DFT results

the reactant complex of the gas-phase abstraction MoHCp(CO)3 + O → MoCp(CO)3 + OH (triplet) was studied in ωB97X-D3(BJ), where its relative entropy at 298 K and 1 bar (vs. separated reactants) equals -97.3 J/(mol K), its Mo–O bond length (additional bond between the reactants) equals 1.73 Å, its Mayer bond order for the additional inter-reactant Mo-O bond equals 1.93, its net charge of the first reactant fragment from Hirshfeld population analysis equals 0.38 e and its net spin population on the first reactant fragment equals 1.61.

the pre-reaction complex of the gas-phase protolysis AlF3 + (CH3)3CNH2 → Al((CH3)3CNH)F2 + HF (singlet) was studied in ωB97X-D3(BJ), where its relative entropy at 298 K and 1 bar (vs. separated reactants) equals -159.8 J/(mol K) and its net charge of the first reactant fragment from Hirshfeld population analysis equals -0.39 e.

Within ωB97X-D3(BJ), an intermediate of the gas-phase ligand exchange Al(CH3)2Cl + Al(N(CH3)2)3 → Al(N(CH3)2)(CH3)Cl + Al(N(CH3)2)2(CH3) (singlet, with both the old and the new bonds) is found to have a relative entropy at 298 K and 1 bar (vs. separated reactants) of -202.1 J/(mol K), a length of the additional Al–Al bond between the two reactants of 2.66 Å, a MBO(Al–Al) for the extra bond between the two reactants of 0.16 and a net charge of the first reactant fragment from Hirshfeld population analysis of -0.04 e.

the product complex of the gas-phase ligand exchange Hf(N(CH3)2)3Cp + AlCl3 → Hf(N(CH3)2)2CpCl + Al(N(CH3)2)Cl2 (singlet) was studied in ωB97X-D3(BJ), where its relative entropy at 298 K and 1 bar (vs. separated reactants) equals -238.2 J/(mol K), its N–Al bond length (additional bond between the reactants) equals 1.89 Å, its Mayer bond order for the additional inter-reactant N-Al bond equals 0.74 and its net charge of the first reactant fragment from Hirshfeld population analysis equals 0.34 e.

the prereaction complex for gas-phase formation of Si(OH)4 and CH4 from Si(CH3)(OH)3 and H2O by protonolysis (singlet) was studied in ωB97X-D3(BJ), where its relative entropy at 298 K and 1 bar (vs. separated reactants) equals -138.0 J/(mol K) and its net charge of the first reactant fragment from Hirshfeld population analysis equals -0.02 e.

Within ωB97X-D3(BJ), the product complex of the gas-phase ligand exchange Al(C2H5)2(CH3) + Al(CH3)3 → Al(C2H5)(CH3)2 + Al(C2H5)(CH3)2 (singlet) is found to have a relative entropy at 298 K and 1 bar (vs. separated reactants) of -215.1 J/(mol K), a length of the additional Al–Al bond between the two reactants of 2.55 Å, a MBO(Al–Al) for the extra bond between the two reactants of 0.25, an Al–C bond length (additional bond between the reactants) of 2.13 Å, a Mayer bond order for the additional inter-reactant Al-C bond of 0.60 and a net charge of the first reactant fragment from Hirshfeld population analysis of -0.15 e.

Within ωB97X-D3(BJ), the precursor complex for the gas-phase GaF3 + SiHCl → Ga(SiHClF)F2 insertion (singlet) is found to have a relative entropy at 298 K and 1 bar (vs. separated reactants) of -152.4 J/(mol K), a Ga–Cl bond length (additional bond between the reactants) of 2.23 Å, a Mayer bond order for the additional inter-reactant Ga-Cl bond of 0.74 and a net charge of the first reactant fragment from Hirshfeld population analysis of -0.08 e.

the encounter complex for gas-phase conversion of TaH3(CH3O)2 and AlH3 into TaH4(CH3O) and AlH2(CH3O) by ligand exchange (singlet) was studied in ωB97X-D3(BJ), where its relative entropy at 298 K and 1 bar (vs. separated reactants) equals -165.8 J/(mol K), its Ta–Al bond length (additional bond between the reactants) equals 2.80 Å, its Mayer bond order for the additional inter-reactant Ta-Al bond equals 0.45, its H–Al bond length (additional bond between the reactants) equals 1.69 Å, its Mayer bond order for the additional inter-reactant H-Al bond equals 0.48 and its net charge of the first reactant fragment from Hirshfeld population analysis equals 0.13 e.

Within ωB97X-D3(BJ), the reactant complex of the gas-phase reaction HfCpCl3 + Si(NH2)(OSiH3)3 → Hf(NHSi(OSiH3)3)CpCl2 + HCl (singlet; second reactant: a molecular model of an amino group on oxide; surface modeled: silicon oxynitride) is found to have a relative entropy at 298 K and 1 bar (vs. separated reactants) of -268.5 J/(mol K), a Hf–O bond length (additional bond between the reactants) of 2.37 Å, a Mayer bond order for the additional inter-reactant Hf-O bond of 0.24 and a net charge of the first reactant fragment from Hirshfeld population analysis of -0.15 e.

the reactant complex of the gas-phase abstraction Ru(PhEt)(chd) + F → Ru(cyclo[C(CH2CH2)CHCHCHCHCH])(chd) + HF (doublet; PhEt: ethylbenzene, chd: 1,3-cyclohexadiene) was studied in ωB97X-D3(BJ), where its relative entropy at 298 K and 1 bar (vs. separated reactants) equals -94.0 J/(mol K), its Ru–F bond length (additional bond between the reactants) equals 1.95 Å, its Mayer bond order for the additional inter-reactant Ru-F bond equals 0.59, its net charge of the first reactant fragment from Hirshfeld population analysis equals 0.38 e and its net spin population on the first reactant fragment equals 0.94.

Within ωB97X-D3(BJ), the encounter complex for gas-phase conversion of Ga(C2H5)3 and SiCl(CH3)3 into Ga(C2H5)2Cl and Si(CH2CH3)(CH3)3 by ligand exchange (singlet) is found to have a relative entropy at 298 K and 1 bar (vs. separated reactants) of -172.0 J/(mol K) and a net charge of the first reactant fragment from Hirshfeld population analysis of -0.19 e.

the product complex of the gas-phase protolysis Ni(CH2CHCH2)Cp + HBr → Ni(CH2CHCH2)Br + CpH (singlet) was studied in ωB97X-D3(BJ), where its relative entropy at 298 K and 1 bar (vs. separated reactants) equals -134.9 J/(mol K) and its net charge of the first reactant fragment from Hirshfeld population analysis equals 0.28 e.